Calculated properties

Si vacancy with added 2 H near the interface of SiO2 on 4H-SiC(11-20), 2.3 Å into the 4H-SiC from interface 1 / DFT-r2SCAN (remark: one site in one model; the same calculation in HSE06 missed its lab check) / ε(-1/-2) − E_VBM, 4H-SiC: 1.96 eV